{"compound": "Ti2Fe2Ru2GaAl", "space_group": "P-4m2", "method": "r2SCAN", "orbital-resolved DOS at E_F for Ti 3d (eV⁻¹ per Ti atom)": 0.18, "orbital-resolved DOS at E_F for Fe 3d (eV⁻¹ per Fe atom)": 0.65, "orbital-resolved DOS at E_F for Ru 4d (eV⁻¹ per Ru atom)": 0.18, "orbital-resolved DOS at E_F for Ga 4s (eV⁻¹ per Ga atom)": 0.006, "orbital-resolved DOS at E_F for Ga 4p (eV⁻¹ per Ga atom)": 0.049, "orbital-resolved DOS at E_F for Al 3p (eV⁻¹ per Al atom)": 0.055}
{"compound": "RbKUS4", "space_group": "Cmcm", "method": "r2SCAN+rVV10", "n(Rb 4p) per atom summed over filled states": 6.0, "centroid of the occupied Rb 4p PDOS (E_VBM = 0) [eV]": -10.12, "n(K 3p) per atom summed over filled states": 6.0, "centroid of the occupied K 3p PDOS (E_VBM = 0) [eV]": -13.25, "n(U 6d) per atom summed over filled states": 3.0, "n(U 5f) per atom summed over filled states": 2.8}
{"compound": "Nb3Ga2", "space_group": "P4/mbm", "method": "r2SCAN", "shear modulus [GPa]": 107, "E [GPa]": 267, "Poisson's coefficient ν": 0.25, "density [g/cm³]": 8.30, "bulk modulus [GPa]": 179, "elastic anisotropy (universal index)": 0.18}
{"compound": "Pt12Ga3Sb", "space_group": "P4/mmm", "method": "r2SCAN", "mean imaginary dielectric constant ε₂ due to interband transitions at wavelengths of 800 to 2500 nm": 24}
{"compound": "Sc3RhGaAl2Si2", "space_group": "Amm2", "method": "r2SCAN", "remark": "metallic, and in good metals electrons carry most of the heat", "K/μ": 1.40, "speed of sound (longitudinal) [km s⁻¹]": 7.10, "S-wave velocity V_S [km s⁻¹]": 4.29, "Debye-averaged speed of sound [km s⁻¹]": 4.75, "Debye characteristic temperature [K]": 551, "κ_L,min [W/(m K)]": 1.3}
{"compound": "C3H9SBr", "space_group": "P21/m", "method": "r2SCAN+rVV10", "splitting of the top two valence bands [eV]": 0.00}
{"compound": "ThP4O12", "space_group": "P-1", "method": "HSE06", "theoretical band-gap energy [eV]": 7.7}
{"compound": "C11H18N2O2", "space_group": "P-1", "method": "r2SCAN+rVV10", "atomic volume [A^3/atom]": 8}
{"compound": "Ca2NiAg", "space_group": "Amm2", "method": "r2SCAN", "reflectivity (450 nm) [%]": 58, "reflectivity (550 nm) [%]": 58, "reflectivity (633 nm) [%]": 61, "reflectivity (650 nm) [%]": 60}
{"compound": "Ca2RhPt3Al4", "space_group": "P-4m2", "method": "r2SCAN", "n(Rh 4d) per atom summed over filled states": 8.6, "centroid of the occupied Rh 4d PDOS (E_F = 0) [eV]": -2.63, "n(Pt 5d) per atom summed over filled states": 9.2, "centroid of the occupied Pt 5d PDOS (E_F = 0) [eV]": -4.01, "n(Al 3p) per atom summed over filled states": 2.2, "centroid of the occupied Al 3p PDOS (E_F = 0) [eV]": -3.47}
{"compound": "LaNi2O4", "space_group": "C2/c", "method": "r2SCAN+U shifted to the HSE06 gap", "theoretical absorption onset relative to the band gap [eV]": 0.26, "lowest photon energy with direct absorption coefficient α_dir ≥ 10 μm⁻¹ [eV]": 2.70, "direct optical absorption coefficient α at λ = 589 nm [per μm]": 0.33, "photovoltaic efficiency limit of a 0.5 μm film from direct optical transitions [%]": 15.7}
{"compound": "C2H8N2O3", "space_group": "Pna21", "method": "r2SCAN+rVV10", "average electron effective mass [m0]": 20.00}
{"compound": "ScAl2Ge", "space_group": "P4/mmm", "method": "r2SCAN", "imaginary part of the dielectric constant due to interband transitions at 0.5 eV": 81, "imaginary part of the dielectric constant due to interband transitions at 0.75 eV": 88, "imaginary part of the dielectric constant due to interband transitions at 1 eV": 52, "imaginary part of the dielectric constant due to interband transitions at 1.25 eV": 31, "imaginary part of the dielectric constant due to interband transitions at 1.5 eV": 29, "imaginary part of the dielectric constant due to interband transitions at 2 eV": 24}
{"compound": "Na2Cu(AsO4)(CO3)", "space_group": "P21/m", "method": "r2SCAN", "n(Cu 3d) per atom summed over filled states": 9.0, "centroid of the occupied Cu 3d PDOS (E_VBM = 0) [eV]": -2.91, "n(C 2p) per atom summed over filled states": 1.3, "centroid of the occupied C 2p PDOS (E_VBM = 0) [eV]": -5.78, "n(As 4s) per atom summed over filled states": 0.5, "centroid of the occupied As 4s PDOS (E_VBM = 0) [eV]": -8.48}
{"compound": "LaAg2Zn", "space_group": "C2/c", "method": "r2SCAN", "remark": "elastically unstable", "density [g/cm³]": 7.98}
{"compound": "ScAuAl2", "space_group": "Cmcm", "method": "r2SCAN", "Fermi-level density of states [per eV per atom]": 0.32}